{"formula": "free-standing rutile (P42/mnm) TiO2(001) slab with 10 cation layers", "case": "2×2 supercell, 8 HF adsorbed on each surface per 84 Å² cell", "xc": "r2SCAN+rVV10", "remark": "not checked against measurements", "magnitude of the in-plane cation off-centering relative to the anions at the slab center [Å]": 0.025, "abs. OOP polar displacement, cations vs. anions, film center [Å]": 0.000}